DFT-r2SCAN run on tetragonal Ag₃Ba₂GaIn₄ (P-4m2, #115) finished: barium 5d density of states at the Fermi energy per eV per barium atom = 0.65, silver 4d density of states at the Fermi energy per eV per silver atom = 0.059, indium 5s density of states at the Fermi energy per eV per indium atom = 0.047, indium 5p density of states at the Fermi energy per eV per indium atom = 0.63, gallium 4s density of states at the Fermi energy per eV per gallium atom = 0.053, gallium 4p density of states at the Fermi energy per eV per gallium atom = 0.32
DFT-r2SCAN run on orthorhombic CaSi₃Sr (Cmcm, #63) finished: strontium 4d density of states at the Fermi energy per eV per strontium atom = 0.42, calcium 3d density of states at the Fermi energy per eV per calcium atom = 0.38, silicon 3p density of states at the Fermi energy per eV per silicon atom = 0.23
DFT-r2SCAN run on monoclinic Ca₅LaS₆ (C2/m, #12) finished: calcium 3d density of states at the Fermi energy per eV per calcium atom = 0.27, lanthanum 5d density of states at the Fermi energy per eV per lanthanum atom = 0.76, lanthanum 4f density of states at the Fermi energy per eV per lanthanum atom = 0.077, sulfur 3p density of states at the Fermi energy per eV per sulfur atom = 0.022
DFT-r2SCAN run on monoclinic As₄Hf₂Pd₄Zr (Pm, #6) finished: hafnium 5d density of states at the Fermi energy per eV per hafnium atom = 0.18, zirconium 4d density of states at the Fermi energy per eV per zirconium atom = 0.12, palladium 4d density of states at the Fermi energy per eV per palladium atom = 0.055, arsenic 4s density of states at the Fermi energy per eV per arsenic atom = 0.004, arsenic 4p density of states at the Fermi energy per eV per arsenic atom = 0.053
DFT-r2SCAN run on monoclinic Ca₂Ga₂LaNi₄ (C2/m, #12) finished: calcium 3d density of states at the Fermi energy per eV per calcium atom = 0.27, lanthanum 5d density of states at the Fermi energy per eV per lanthanum atom = 0.63, lanthanum 4f density of states at the Fermi energy per eV per lanthanum atom = 0.083, nickel 3d density of states at the Fermi energy per eV per nickel atom = 0.50, gallium 4s density of states at the Fermi energy per eV per gallium atom = 0.037, gallium 4p density of states at the Fermi energy per eV per gallium atom = 0.63
DFT-r2SCAN run on tetragonal In₄Ni₁₅Zr (P4/mmm, #123) finished: zirconium 4d density of states at the Fermi energy per eV per zirconium atom = 0.21, nickel 3d density of states at the Fermi energy per eV per nickel atom = 0.78, indium 5s density of states at the Fermi energy per eV per indium atom = 0.094, indium 5p density of states at the Fermi energy per eV per indium atom = 0.14
DFT-r2SCAN run on monoclinic Ca₈Rh₂Zn (Cm, #8) finished: calcium 3d density of states at the Fermi energy per eV per calcium atom = 0.43, rhodium 4d density of states at the Fermi energy per eV per rhodium atom = 0.19, zinc 3d density of states at the Fermi energy per eV per zinc atom = 0.004
DFT-r2SCAN run on cubic MoRhZr₂ (Fm-3m, #225) finished: zirconium 4d density of states at the Fermi energy per eV per zirconium atom = 0.48, molybdenum 4d density of states at the Fermi energy per eV per molybdenum atom = 1.14, rhodium 4d density of states at the Fermi energy per eV per rhodium atom = 0.37
DFT-r2SCAN run on Ba8AgZn2 (C2/m) finished: barium 5d density of states at the Fermi energy per eV per barium atom = 1.11, silver 4d density of states at the Fermi energy per eV per silver atom = 0.033, zinc 3d density of states at the Fermi energy per eV per zinc atom = 0.004
DFT-r2SCAN run on SrAuIn5 (P4/mmm) finished: strontium 4d density of states at the Fermi energy per eV per strontium atom = 0.35, gold 5d density of states at the Fermi energy per eV per gold atom = 0.11, indium 5s density of states at the Fermi energy per eV per indium atom = 0.10, indium 5p density of states at the Fermi energy per eV per indium atom = 0.37
DFT-r2SCAN run on orthorhombic RhZn₂ (Pnma, #62) finished: rhodium 4d density of states at the Fermi energy per eV per rhodium atom = 0.45, zinc 3d density of states at the Fermi energy per eV per zinc atom = 0.011
DFT-r2SCAN run on orthorhombic Al₄RhY (Cmcm, #63) finished: yttrium 4d density of states at the Fermi energy per eV per yttrium atom = 0.42, rhodium 4d density of states at the Fermi energy per eV per rhodium atom = 0.23, aluminum 3p density of states at the Fermi energy per eV per aluminum atom = 0.19